{"compound": "initially clean Ir(111) after adsorption of 11.8 O atoms per nm²", "system": "in-plane supercell area: 0.76 nm2", "method": "r²SCAN+rVV10", "remark": "a rebuilt layer, which a real surface needn't reach; from a provisional projection", "mean ICOHP in the starting surface of the iridium–iridium back bonds that remain intact, surface Ir subsequently bonded to 2 added O [eV]": -1.53, "⟨ICOHP⟩ of intact Ir–Ir backbonds, after modification, surface Ir with 2 added O [eV]": -1.27}